[HISS + transition-state theory with r2SCAN prefactors] interstitial H in amorphous In-Ga-Zn oxide (In:Ga:Zn = 2:2:1), 168-atom sample no. 6 (remark: a learned potential made the glass; the activation energy is too high, to judge by measurements; corrected for the glass's own relaxation): lg(D0 / cm² s⁻¹), charge state +1, Arrhenius fit over 100–400 °C = -1.3
[r2SCAN] Si (Fd-3m, cubic), Pd dopant on the Si lattice site at the Shockley partial with 90° between its line and Burgers vector, Burgers vector 1/6⟨112⟩, line along ⟨110⟩, glide plane (111), core structure: glide set, with the double-period reconstruction, one defect per 15.4 Å of line: nearest-neighbour distance of Pd in the bulk, charge state 0 = 2.34 Å, Löwdin charge of Pd in the bulk, charge state 0 = 0.38 e, bulk defect relaxation volume (q = 0) = -2.1 Å³
[r2SCAN] amorphous phase of In-Ga-Zn-O with 10:1:1 cation stoichiometry, O atom (bonded to 2 In, 1 Ga and 1 Zn; 3.01 Å from the defect) at an O vacancy holding one H (charge +1; as H on metal; the missing O was bonded to 2 In and 1 Ga; nearest metals Ga at 2.0 Å, In at 2.3 Å, In at 2.7 Å, Zn at 3.7 Å and Ga at 3.8 Å) (remark: such values missed their lab check; a learned potential made the glass): C_Q(¹⁷O) = -2.60 MHz, asymmetry parameter η of the electric field gradient tensor = 0.48
[PBEsol on HSE06 geometries] amorphous SiO2 on amorphous InGaZnO4 (model 2), O vacancy (charge 0; 2.9 Å into the amorphous SiO2 from the interface; nearest its centre are O at 2.6 Å, O at 2.6 Å and O at 2.7 Å) in a stack (remark: atoms' shifts narrowly missed their lab check; one small model of the interface; includes a wider rearrangement of the stack; atoms move off their sites; the carrier is trapped on other atoms nearby): initial-state O 1s core-electron binding energy shift (ΔCEBE) induced by the defect on one atom lying 2.6 Å from its centre, the lower in value of 2 classes at that radius = -0.79 eV, defect-induced O 1s core-level binding energy shift (initial-state approximation, single atom at 2.6 Å from the defect centre, higher-valued of 2 groups there) = 0.04 eV, initial-state shift in the 1s binding energy of one oxygen atom caused by the defect centered 2.7 Å away = -0.28 eV, initial-state shift in the 2p binding energy of one silicon atom caused by the defect centered 2.8 Å away = -0.06 eV, initial-state shift in the 3d binding energy of one indium atom caused by the defect centered 2.8 Å away = -0.64 eV, initial-state shift in the 1s binding energy of one oxygen atom caused by the defect centered 2.9 Å away = -0.18 eV
[RPBE] fcc Ir, Σ5 (210)[001] symmetric tilt GB, uniaxial tensile strain along the GB normal, no Poisson contraction, 0 K, 30-site bicrystal, narrowest width 3.9 Å, GB separation 13 Å, cutoff energy 450 eV (remark: not checked against measurements; less sure, as a step didn't converge; a rearranged structure's, as it gave way in part first, so it may depend much on the loading steps; usually a few % past an instability): peak normal stress σ_max in an ab initio tensile test = 27.5 GPa
[B3LYP-D4/C-PCM] first transition state of Si-N bond breaking in the wet etching of SiCN by aqueous OH⁻ (cluster model SiF3-N(CH3)2), 3 further explicit waters, etchant at 1 mol/L, associative path; at this point: Si-O forms and H transfer: Si(central)–N(leaving) bond length = 1.670 Å, imaginary frequency magnitude = 81 cm^-1, silicon–oxygen separation along the forming bond = 2.582 Å, forming bond–leaving group bond angle = 84 deg
[ωB97X-D3(BJ)] metathesis reaction WH3F3 + SiH4 → WH4F2 + SiH3F in the gas phase: reaction entropy ΔSr (298 K, 1 bar) = 5.9 J/(mol K), ΔZPE_rxn = 8.0 kJ/mol
[LAK on r2SCAN geometries] amorphous phase of In-Ga-Zn-O with 3:1:1 cation stoichiometry, In atom (bonded to 6 O at 2.08 to 2.59 Å), defect-free, melt-quenched sample 8 (remark: such values missed their lab check, which had only other elements; a learned potential made the glass): C_Q(¹¹⁵In) = 212 MHz